Computed values

formula, symmetry, system, measured, method, remark, result
Ta₂NbSi₃C₆, "P3m1, no. 156", "neutral Nb-on-Si antisite defect (Nb_Si) (site 1 of 3), pure-element reservoirs, 36-atom supercell", -, DFT-HSE06, doubtful: it includes the strain energy of another functional's geometry, E_form 0.86 eV
Ta₅Rh₄Pd(101) slab, "P4/mmm, no. 123", 11.2 Å thick, -, r²SCAN+SOC, doubtful: it includes the strain energy of another functional's geometry, surface energy γ 2.74 J/m2
Hg₂AlIn₇Sb₈Te₂, "Pm, no. 6", -, -, DFT-r2SCAN, -, ρ 5.890 g/cm³; average nearest-neighbour interatomic distance 2.783 angstrom; unit-cell parameter a 7.978 angstrom; unit cell dimension b 4.626 angstrom; c-axis lattice parameter 18.98 angstrom; interaxial angle β in the conventional cell 97.95 deg
W₂VSnS₈, "Cm, no. 8", -, -, r²SCAN+rVV10, -, average DOS within approximately ±0.4 eV of the Fermi level 0.420 states/eV per atom
Ti₂Ru(110) slab, "Cmcm, no. 63", 8.9 Å thick, -, r²SCAN+SOC, -, work function Φ 3.50 eV
Ge₂SeTe, -, "ultrathin sheet, biaxial strain ε_∥ = +0.75%", -, DFT (LDA), doubtful, ionisation energy 4.50 eV
BaAuGe, -, "(11-20) film, about 9 Å thick (on the ordered crystal's own axes)", -, rVV10, -, average DOS within approximately ±0.2 eV of the Fermi level 1.009 states/eV per atom
Sr₄SbP₂, "I-42d, no. 122", "neutral Sb-on-P antisite defect (Sb_P), 28-site supercell", -, DFT-PBEsol, -, average DOS within approximately ±0.4 eV of the Fermi level 0.711 states/eV per atom
Zr2VCo3, R-3m, -, -, HSE12s, -, average DOS within approximately ±0.4 eV of the Fermi level 0.546 states/eV per atom; G_VRH 81.15 GPa; Young's modulus E in the Hill approximation 212.1 GPa; single-crystal elastic constant C11 331.0 GPa; single-crystal elastic constant C12 78.04 GPa; single-crystal elastic constant C13 116.9 GPa
Pd4Ag5, C2/m, -, -, BLYP, -, average DOS within approximately ±0.4 eV of the Fermi level 0.427 states/eV per atom
Y₂Ag₂Mg₃, "C2/m, no. 12", -, -, PET-MAD-S 1.6 (machine-learned potential), -, formation energy -0.25 eV/atom
Sc₂Se₃, "C2/c, no. 15", "neutral native Se interstitial (Seᵢ), 30-site supercell", undoped Sc2Se3 (Fddd): band gap 2.13 eV, DFT-PBEsol, -, calculated largest energy gap near the Fermi level 0.500 eV; calculated energy gap between occupied and unoccupied states 0.500 eV
Ba₂SrMg(110) slab, "P4/mmm, no. 123", 18.3 Å thick, -, DFT-PBEsol, doubtful, average DOS within approximately ±0.2 eV of the Fermi level 1.352 states/eV per atom
Sr5Al5Sn, P-6m2, "Pb substituting for Al (3-fold site), 1 in 20", -, DFT-HSE06, -, substitutional energy -0.49 eV
Nb₂WMoC₄(11-20) slab, "P3m1, no. 156", 7.4 Å thick, -, HISS, doubtful: it includes the strain energy of another functional's geometry, surface energy γ 3.24 J/m2
Ti₂PdZn, "F-43m, no. 216", -, -, DFT-r2SCAN, -, average DOS within approximately ±0.4 eV of the Fermi level 0.762 states/eV per atom; spin polarization ratio near the Fermi energy 53.70 %; maximum spin magnetic moment on a single atom 1.260 μB
In4PAs3, Pm, "Se substituting for P, 1 in 4", -, MS-B86bl, doubtful: it includes the strain energy of another functional's geometry, substitutional energy -0.18 eV
Ga₃NAsSb, "Cm, no. 8", "neutral native N interstitial (Nᵢ), 36-site supercell", -, DFT-PBEsol, -, average DOS within approximately ±0.4 eV of the Fermi level 0.142 states/eV per atom
Ta₃Si₅C₈, "P3m1, no. 156", "Nb substitutional on Ta (Nb_Ta) (site 1 of 3), 11.1% Nb-doped", -, DFT-r2SCAN, -, unit-cell parameter a 3.176 angstrom; c-axis lattice parameter 21.62 angstrom; average distance from the impurity site to the 4 nearest atoms 2.085 angstrom; volume change per atom 0.053 %
MgMn₂P₂O₈F₂, "P-1, no. 2", "Sn substitutional on P (Sn_P), 1 out of 4", -, WC, -, calculated largest energy gap near the Fermi level 0.727 eV; calculated energy gap between occupied and unoccupied states 0.727 eV
In₃GaAl₄P₈, "Pm, no. 6", -, -, r²SCAN+D3(BJ), -, calculated largest energy gap near the Fermi level 1.634 eV; calculated energy gap between occupied and unoccupied states 1.634 eV
Pt₃Ni₇(100) slab, "C2/m, no. 12", 12.8 Å thick, -, DFT-PBEsol, -, surface energy γ 2.51 J/m2
W₃Ir, "Pm-3n, no. 223", -, -, OFR2, -, cell volume per atom 15.4 A^3/atom
CsK2HSe2O8, Cm, -, -, DFT-r2SCAN, doubtful, directional harmonic mean hole mass ⟨1/m_h*⟩⁻¹ 4.241 m0